Computed values

When YScSe$_3$ (Pnma) is calculated with r2SCAN, the average on-site force constant of Y is 95 N/m, the average on-site force constant of Sc is 123 N/m and the average on-site force constant of Se is 102 N/m.

We ran r²SCAN+U on V2Si2O7 (P-1) and found that its average on-site force constant of V is 300 N/m, its average on-site force constant of Si is 717 N/m and its average on-site force constant of O is 332 N/m.